Calculated properties

According to PBEsol, a V_Ti× center in Ti₃TaSr₄O₁₂ [Im3̄m, cubic] (supercell of 40 atoms) has a near-Fermi-level density of states (DOS, window half-width ≈ 0.4 eV) of 0.406 states/eV per atom. At the r²SCAN+D3(BJ) level, Ti₂O₃ [Immm, orthorhombic] shows a near-Fermi-level density of states (DOS, window half-width ≈ 0.4 eV) of 0.482 states/eV per atom. According to r²SCAN+rVV10+SOC, a Na_Zr center in MnZr₃Sc₃As₂ [P31m, trigonal] (1/9 substitution) has a near-Fermi-level density of states (DOS, window half-width ≈ 0.4 eV) of 0.881 states/eV per atom. At the r2SCAN level, Au₃Pd₁₂Mn [P4/mmm, tetragonal] shows a near-Fermi-level density of states (DOS, window half-width ≈ 0.4 eV) of 1.016 states/eV per atom and a largest local magnetic moment (spin contribution) of 4.271 μ_B. At the HSEsol level, NbTaHfC₃ [P3m1, trigonal] shows a near-Fermi-level density of states (DOS, window half-width ≈ 0.4 eV) of 0.325 states/eV per atom. According to TM, an I_Bi× center in Bi₂YbO₄I [P4/mmm, tetragonal] (supercell of 32 atoms) has a near-Fermi-level density of states (DOS, window half-width ≈ 0.4 eV) of 0.490 states/eV per atom. At the r2SCAN level, Co4Pd8Ni3Pt [R3m] shows a near-Fermi-level density of states (DOS, window half-width ≈ 0.4 eV) of 0.969 states/eV per atom, a spin polarization near the Fermi level of -59.27 % and a largest local magnetic moment (spin contribution) of 2.096 μ_B. At the r2SCAN level, Re substituting for Pt in PtCu3 [Pm-3m] (1 in 8) shows a near-Fermi-level density of states (DOS, window half-width ≈ 0.4 eV) of 0.517 states/eV per atom. According to PBEsol, AlWNb₂C₂ [P3m1, trigonal] has a near-Fermi-level density of states (DOS, window half-width ≈ 0.4 eV) of 0.414 states/eV per atom. According to PBEsol, a Hᵢ× center in Rh₂Y₃ [R3̄, rhombohedral] (supercell of 30 atoms) has a near-Fermi-level density of states (DOS, window half-width ≈ 0.4 eV) of 0.648 states/eV per atom. According to LDA, CrNbP [P31m, trigonal] has a near-Fermi-level density of states (DOS, window half-width ≈ 0.4 eV) of 0.866 states/eV per atom and a largest local magnetic moment (spin contribution) of 0.000 μ_B. According to BEEF-vdW, V8MoW3Ni4 [I4/mmm] has a near-Fermi-level density of states (DOS, window half-width ≈ 0.4 eV) of 1.219 states/eV per atom.